First-principles data

## Pt2CdBi (P-6m2)
r2SCAN results
total magnetic moment per atom: 0.0 μ_B/atom

## CaBr2 (P-31m)
r2SCAN+rVV10 results
total magnetic moment per atom: 0.0 μ_B/atom

## SrSn2As2 (R-3m)
vdW-DF-cx results
total magnetic moment per atom: 0.0 μ_B/atom

## LaNi2Rh3H6 (P3m1)
r2SCAN results
total magnetic moment per atom: 0.0 μ_B/atom